First-principles data

Within r²SCAN+SOC, a substitutional Zn impurity at the Cd site (ZnCd) in cadmium fluoride (CdF2) in P4_2/mnm, tetragonal (1 of 8 replaced) is found to have a substitution energy E_sub of -0.28 eV.

Within PET-OMat-S (machine-learned potential), ordered Zr0.5Ti1.5Ni2InSb in C2, monoclinic is found to have a B_0 of 112 GPa.

Within PET-OMat-S (machine-learned potential), IrAgPtNiAl4 in Amm2 is found to have a transverse elastic wave velocity in the polycrystal of 1.958 km s⁻¹ and a θ_D from the mean sound velocity of 271.4 K.

A substitutional P impurity at the As site (PAs) in yttrium zirconium arsenide (YZrAs) in P4/nmm, tetragonal (1 of 8 replaced) was studied in hybrid DFT (HSE06), where its substitution energy E_sub equals -0.06 eV.

Within DFT (PBEsol), BaSrTe2 in R3m is found to have a m_e* of 0.47 m_0.

A substitutional La impurity at the Zr site (LaZr) in AlB2-type ZrB2 (1 of 8 replaced) was studied in SevenNet-l3i5 (machine-learned potential), where its substitution energy E_sub equals 3.46 eV.

The (10-11) face of intermetallic Sc4Ir2Pt in R-3m, rhombohedral (7.7 Å thick film) was studied in r²SCAN-L, where its electron work function equals 2.91 eV.

The (11-20) face of Ca2AsI in R-3m, rhombohedral (10.8 Å thick film) was studied in hybrid DFT (HSE06), where its surface energy γ equals 0.70 J/m2.

The (100) face of intermetallic RuNiCuAl2 in I4mm, tetragonal (7.4 Å thick film) was studied in DFT (r2SCAN), where its surface energy γ equals 2.48 J/m2.

Within hybrid DFT (HSE06), a neutral N vacancy (next to 3 Al and 1 In) in In3Al4N7 in Imm2 (28-atom cell) is found to have a calculated widest band gap in the vicinity of the Fermi level of 1.862 eV and a calculated energy gap between occupied and unoccupied states of 0.000 eV.

Zn4HgSeTe4 in P1 was studied in DFT (r2SCAN), where its atomic volume equals 28.6 Å^3/atom.

Within TM, intermetallic TiV5CrMo in Immm, orthorhombic is found to have an average DOS within approximately ±0.4 eV of the Fermi level of 1.469 states/eV per atom.

Sn substituting for Bi (site 2 of 2) in ScBi2InO6 in R3 (1 in 8) was studied in DFT (r2SCAN), where its cell spin magnetic moment equals 1 Bohr magnetons and its largest local magnetic moment (spin contribution) equals 0.207 Bohr magnetons.

Within MACE-MPA-0 (machine-learned potential), a substitutional W impurity at the Zr site (WZr) (next to 4 Au, 4 In and 4 Zr) in intermetallic Zr3Au2In in P4/mmm, tetragonal (1 of 12 replaced) is found to have a substitution energy E_sub of 2.29 eV.

A two-dimensional (2D) nanosheet of LaBrI2 in Cmcm, orthorhombic (1L nanosheet) was studied in r²SCAN+D3(BJ), where its energy of cleavage equals 0.21 J/m2.

The (100) face of lead tin oxide (PbSnO3) in C2/m, monoclinic (12.6 Å thick film) was studied in DFT (r2SCAN), where its electron affinity equals 4.28 eV.

Within PET-OMat-S (machine-learned potential), intermetallic Zr2Co3Al in P6_3/mmc, hexagonal is found to have a ΔE_f of -0.48 eV per atom.

Within SevenNet-0 (machine-learned potential), Si6CSn2Ge3 in C2, monoclinic is found to have a ΔE_f of 0.18 eV per atom.

The (100) face of titanium niobium boride (Ti2NbB4) in Immm, orthorhombic (7.6 Å thick film) was studied in r²SCAN+SOC (remark: doubtful: it includes the strain energy of another functional's geometry), where its surface energy γ equals 3.48 J/m2.

The (110) face of Pb2CdSeTe2 in C2/m, monoclinic (4.2 Å thick film) was studied in TM, where its electron affinity equals 3.27 eV.

intermetallic Co10NiPtAl4 in Imm2, orthorhombic was studied in SevenNet-l3i5 (machine-learned potential), where its ΔE_f equals -0.29 eV per atom.

The (101) surface of Mg4Pt5Cu in P4/mmm (11.6 Å film) was studied in MACE-MPA-0 (machine-learned potential), where its surface energy γ equals 1.69 J/m2.

Within hybrid DFT (HSE06), Al substituting for Ga in Sc5Ga2Te in Fmmm (1 in 8) is found to have a substitution energy E_sub of 0.54 eV.

Within DFT (PBEsol), the (110) face of intermetallic MgScHfFe in P4mm, tetragonal (4.3 Å thick film) is found to have a surface energy γ of 1.38 J/m2.